Computed values

With r²SCAN+rVV10, we obtain for the reaction Se-Se + H2S → Se-SH + H-Se of one molecule with one Se-Se bond in GeSe<sub>2</sub> (amorphous) (at one 2.34 Å bond picked for a low transition state, with the attacked Se bonded to 1 Se and 1 Ge, and the leaving Se to 1 Se and 1 Ge at an angle of 102° to the bond, with the molecule beside it, before it reacts) (remark: a learned potential made the glass) a Bader charge of the attacked Se of -0.22 e, a Bader charge of the leaving Se of -0.19 e, a Bader charge of the molecule's S of 0.05 e and a Bader charge of the transferred H of -0.02 e.